Calculated properties

rev-vdW-DF2 predicts that CN adsorbed on Al/Ir-terminated IrAl(110) has a shortest C–Ir bond length between adsorbate and surface of 1.95 Å, a shortest C–Al bond length between adsorbate and surface of 2.21 Å, a shortest N–Al bond length between adsorbate and surface of 2.14 Å and a carbon–nitrogen bond length in the adsorbate of 1.20 Å.
r2SCAN on r2SCAN+rVV10 geometries gives the reaction Si-CH3 + H2O → Si-OH + CH4 of one molecule with one Si-CH3 bond in hydrogenated amorphous silicon carbon nitride (SiCN:H) with 39 at.% H (model composition Si36N22C28H54) (attack on Si bonded to 2 N and 2 C, cleaving one typical 1.87 Å bond to C that carries 3 H and 1 Si, at 110°, 111° and 113° to that bond) (remark: not checked against measurements; the glass is a bond-switching model) an E(pre-reaction complex) − E(empty glass) − E(free molecule) of -0.48 eV.
PBEsol predicts that As on B's site in BN (F-43m) (charge +2) (remark: from a small supercell, whose images affect the defect strongly) has an As self-force constant (same in all directions) of 51.2 eV/Å².
transition-state theory on r2SCAN+rVV10 predicts that the reaction Ta(NMe2)5 → Ta(NMe2)4* + NMe2* (Ta(NMe2)5 = pentakis(dimethylamido)tantalum) at a full inhibitor layer of acetic acid (bound by AcOH → C2H3O2* + ½ H2; 6.7 per nm²), less one molecule per cell, on bare Cu(111) slab (1.48 nm² supercell, gas pressure 10 Pa) (remark: not checked against measurements; a surface atom is drawn up, over an unknown barrier; no saddle was found; the inhibitors move aside, over an unknown barrier; the product can fall back, so it assumes a further step that takes 1 s; the products lie above the transition state; with estimated vibrations) has a log10 of net reaction events per site per second at 150 °C, disregarding competing reactions of -42.5, a log10 of net reaction events per site per second at 250 °C, disregarding competing reactions of -37.2 and a log10 of net reaction events per site per second at 350 °C, disregarding competing reactions of -33.6.
DD-r2SCAN gives an Al–Ni defect pair (Al_{Si}–Ni_{i}) in c-Si (most stable configuration of each charge state) an acceptor level (0/-1) above E_v of 0.62 eV, a pressure dependence of the (0/-1) level above E_V, d(E_T − E_V)/dP of -12 meV/GPa and a pressure coefficient of the energy separation from the (0/-1) level up to the CBM of -5 meV/GPa.
r2SCAN+rVV10 predicts that BCl3/W(110), clean surface (molecular adsorbate, areal density 0.88 nm⁻²) (remark: this method missed its lab check; at best metastable, as a reacted form is lower in r2SCAN+rVV10) has an E_ads (negative for stable adsorption) of -2.35 eV.
RPBE//rev-vdW-DF2 predicts that the formation of Al(N(CH3)2)Br* and N(CH3)2* from Al(N(CH3)2)2Br* on the Al3Ti(110) slab terminated by Al atoms (remark: this method puts whole depositions too far uphill) has a reaction energy for separately adsorbed reactants and products of -0.16 eV.
r2SCAN-D4//ωB97X-D3(BJ) gives the gas-phase dissociative ionization e⁻ + Sn(NMe2)3 → Sn(NMe2)2⁺ + NMe2 + 2 e⁻ (remark: not checked against measurements) an E_th (thermochemical, 0 K) of 7.72 eV.
B2GP-PLYP-D3(BJ)//ωB97X-D3(BJ) gives the reaction ZrClBr2(g) + e⁻ → ZrClBr(g) + Br⁻(g) (remark: not checked against measurements) an E_th (thermochemical, 0 K) of 1.41 eV.
r2SCAN-D4//ωB97X-D3(BJ) predicts that the gas-phase ion-pair formation e⁻ + Co(EtCp)2 → Co(EtCp)⁺ + EtCp⁻ + e⁻ (remark: not checked against measurements) has an E_th (thermochemical, 0 K) of 8.92 eV.
optB88-vdW//r2SCAN+rVV10 gives the reaction Hf(NMe2)4 → C8H23HfN4* + H* (by C-H scission; Hf(NMe2)4 = tetrakis(dimethylamido)hafnium) at a full inhibitor layer of (dimethylamino)trimethylsilane (bound by SiMe3(NMe2) → SiC3H9* + C2H6N*; 1.3 per nm²) on clean (001) surface of C54-type TiSi2 (simulation cell cross-section 1.57 nm²) (remark: not checked against measurements; the slab has a lower form) a transition-state level, with the zero of energy at the separated reactants of 0.17 eV, an activation barrier from the adsorbed state of 1.09 eV, an inhibitor-induced shift in transition-state energy (inhibited minus uninhibited surface, each at its best site) of 2.47 eV and a final-state energy with products adsorbed, relative to reactants at infinite separation of -0.24 eV.
r2SCAN with semicore states predicts that an O atom (bonded to 2 Ga and 1 Zn at 1.86 to 1.96 Å) (the lower in coupling of 2 such) in a-Ga-Zn-O (cation ratio Ga:Zn = 1:1) (quenched structure 1, no defects) (remark: such values missed their lab check; a learned potential made the glass) has a ¹⁷O quadrupole coupling constant (C_Q) of 6.07 MHz.
rev-vdW-DF2 gives I in place of one Pd atom in the top plane of the Pd(111) surface (I relaxes off the site) an I z-coordinate relative to the top atoms of the clean slab (positive towards vacuum) of 0.87 Å, a shift of I from its lattice site of 0.87 Å, a shortest I–Pd distance of 2.89 Å, a partial charge on I from Bader analysis of 0.04 e and a greatest distance moved by a host atom of 0.02 Å.
ωB97M-V/SMD//B3LYP-D4 predicts that the fourth intermediate in the aqueous cleavage of the Si-N bond of SiF3-NHSiH3 (a cluster model of silicon nitride) by water (helped by NH3) (3 further explicit waters, etchant at 1 mol/L, associative path; at this point: adduct) has a WBI(Si–N_leaving) of 0.36, a net atomic charge of the silicon centre from intrinsic atomic orbitals of 1.97 e, a q_IAO(leaving N) of -0.95 e and a Si–O Wiberg index for the newly created bond of 0.90.
r2SCAN on r2SCAN+rVV10 geometries predicts that an O atom (in C5H14InO; bonded to H, C and In; accepting an H bond from O, donating an H bond to O) of reacted InMe2(OiPr) (turned into C5H14InO (with H from the slab, on O)) on α-cristobalite SiO2(101) with 4.9 single silanols per nm² (coverage 0.61 per nm²) (remark: other products may be lower) has an atoms-in-molecules (AIM) charge on O in the ground state of -1.24 e, a q_Bader(O) with the core hole (hole charge included) of -0.76 e and a Bader electrons gained by the adsorbate upon core-hole creation (overestimates the charge transfer) of 0.11.
r2SCAN + T-matrix and Boltzmann transport gives a H dopant on an O site (H_{O}) in alpha-Ga2O3 (defect charge +1, conc. 1E20 cm-3, w/o free-carrier scattering, directional avg.) (remark: this method missed its lab check on dopants that give free carriers) a lattice thermal conductivity at 300 K with defect scattering from the mass difference only of 16.3 W/m-K.
rev-vdW-DF2 predicts that the Al(N(CH3)2)Br fragment adsorbed on the aluminum-terminated (110) surface of Al3Ta (remark: this method missed its lab check) has an E_f [Al(s)/HBr(g)/CH4(g)/NH3(g)/H2(g) references] of -1.21 eV.
HSE06 on r2SCAN geometries gives an O atom (bonded to 1 In, 1 Ga and 1 Zn; 3.42 Å from the defect) at interstitial H (charge -1; as a hydroxyl; nearest metals Zn at 2.1 Å, Zn at 2.3 Å, Ga at 2.3 Å, In at 2.7 Å and In at 3.0 Å) in non-crystalline In–Ga–Zn oxide with [In]:[Ga]:[Zn] = 2:1:1 (remark: such values missed their lab check; a learned potential made the glass; it may ionize in a larger cell; metals trap two of the electrons, and in HSE06 such forms are almost never as stable as charge +1) a ¹⁷O quadrupole coupling constant (C_Q) of 4.48 MHz.
LAK on r2SCAN geometries predicts that an O atom (bonded to 1 In and 2 Ga; 3.05 Å from the defect) at interstitial H (charge +1; as a hydroxyl; nearest metals Ga at 2.3 Å, Zn at 2.5 Å, Zn at 2.7 Å, In at 2.8 Å and In at 3.5 Å) in a-InGaZnO4 obtained at a quenching rate of 270 K ps⁻¹ (remark: such values missed their lab check; a learned potential made the glass; includes a lasting rearrangement of the glass) has a ¹⁷O quadrupole coupling constant (C_Q) of 5.22 MHz.
RPBE-D3//r2SCAN+rVV10 gives MoO2Cl2/fluorinated rutile-SnO2(110) (F_t 4.7 nm⁻², F_br 4.7 nm⁻²) (molecular adsorbate, areal density 0.78 nm⁻²) (remark: not checked against measurements; depends on the slab's thickness; at best metastable, as a reacted form is lower in r2SCAN+rVV10) an E_ads (negative for stable adsorption) of -0.08 eV.
RPBE gives an O vacancy near the interface of amorphous HfO2 on amorphous InGa3Zn2O8 (0.2 Å into the amorphous HfO2 from interface 1, total charge 0, reaction: the O vacancy + H2 → 2 H on its cations) (remark: one path at one site in one model; not checked against measurements) an E_TS relative to neutral site + H2(g) of 1.81 eV.
r2SCAN+rVV10 on r2SCAN geometries predicts that an extra Mo atom in amorphous GeSe2 (mean over cells' lowest sites) (remark: not checked against measurements; a learned potential made the glass; the guest binds to a flaw of the glass in some cells; inside a band) has a double donor level (+2/+1) above E_v of -0.20 eV.
RPBE gives Al at the Rh(111)/β-Si3N4(0001) coincidence interface (one solute atom per 1.56 nm², with Si3N4 strained 2% and 2% to fit a 25:3 surface-cell match at 30° rotation) (remark: the same calculation in r2SCAN missed its lab check; an idealized interface, with no sites tried inside the Si3N4) a Rice-Wang embrittlement energy per solute atom, signed negative for embrittlers and positive for cohesion enhancers, solute ending up on the Rh fracture surface of 0.07 eV.
r²SCAN predicts that wurtzite BeO with Mg on 16.7% of the cation sites (stress-free, one quasi-random Be40Mg8O48 cell, single domain) (remark: not checked against measurements) has a piezoelectric stress constant e33 of 0.96 C/m², a piezoelectric stress constant e31 of -0.39 C/m², a piezoelectric stress constant e15 of -0.13 C/m² and a clamped-film piezoelectric coefficient e31,f of -0.69 C/m².
rev-vdW-DF2 gives F in place of one N atom 4.8 Å below the N-terminated ε-TaN(10-11) surface a F z-coordinate relative to the top atoms of the clean slab (positive towards vacuum) of -4.78 Å, a shift of F from its lattice site of 0.06 Å, a shortest F–Ta distance of 2.11 Å, a partial charge on F from Bader analysis of -0.85 e and a greatest distance moved by a host atom of 0.14 Å.
r²SCAN gives Al2O3 (No. 167) (corundum structure, uniaxial compression along [0001], all other stress components relaxed) (remark: past the first instability in r2SCAN) a stiffness of the softest long-wavelength acoustic mode at 24% compressive strain of -73.6 GPa, a stiffness of the softest long-wavelength acoustic mode at 26% compressive strain of -2265 GPa and a stiffness of the softest long-wavelength acoustic mode at 30% compressive strain of -132.4 GPa.
scalar-relativistic r2SCAN gives an isolated pair of neutral Rb and In atoms (lowest electronic state found, head-on collision, by centre-of-mass energy) (remark: not checked against measurements) a distance of closest approach r_0 at E = 1 eV of 2.453 Å, a distance of closest approach r_0 at E = 3 eV of 2.189 Å, a distance of closest approach r_0 at E = 10 eV of 1.842 Å, a distance of closest approach r_0 at E = 30 eV of 1.522 Å, a distance of closest approach r_0 at E = 100 eV of 1.191 Å and a distance of closest approach r_0 at E = 300 eV of 0.929 Å.
ωB97M-V//ωB97X-D3(BJ) gives the gas-phase dissociative ionization e⁻ + MgCl(OiPr) → MgCl + OiPr⁺ (rearranged) + 2 e⁻ (remark: not checked against measurements) an E_th (thermochemical, 0 K) of 9.68 eV.
r2SCAN-D4//ωB97X-D3(BJ) predicts that the gas-phase dissociative ionization e⁻ + MoO(acac)2 → MoO(acac)⁺ + acac + 2 e⁻ (acac: acetylacetonato) (remark: not checked against measurements) has an E_th (thermochemical, 0 K) of 10.55 eV.
HSE06 gives a vacancy of S next to a vacancy of S in zinc-blende ZnS (F-43m) (in its lowest form at each charge) (remark: not checked against measurements) a transition level (+2/0) above E_v of 1.83 eV, a pressure dependence of the (+2/0) level above E_V, d(E_T − E_V)/dP of -108 meV/GPa and a pressure coefficient of the energy separation from the (+2/0) level up to the CBM of 171 meV/GPa.
B3LYP-D4/C-PCM with no outer waters predicts that aqueous [Si(H3SiO4)(OH)3] (tetrahedral, singlet, ligand bound by 1 O, protonated at O ×3; ligand, in any protonation state: silicate) has a Si–O bond distance to the ligand of 1.619 Å, a shortest bond distance r(Si–OH) of 1.631 Å and a longest Si–O(hydroxide) bond length of 1.636 Å.
HSE06 predicts that a N dopant on an O site (N_{O}) in zircon-type HfSiO4 (charge +3, spin 1, about C1 symmetry, nucleus: O with 1 Si at 1.63 Å and 2 Hf at 2.15 to 2.22 Å, 2.92 Å from the atom with the most spin) (remark: this charge is never the stable one; a lower, rearranged state exists) has a ¹⁷O isotropic hyperfine coupling constant of -2.14 MHz, an anisotropic part b of the ¹⁷O hyperfine interaction (A∥ = a_iso + 2b) of -1.48 MHz, a C_Q(¹⁷O) of -2.53 MHz, an asymmetry parameter of the electric-field-gradient (EFG) tensor of 0.88, a spin density integrated over the atom's Voronoi cell of 0.015 electrons and a site-projected net spin of s character (PAW sphere) of 0.001 electrons.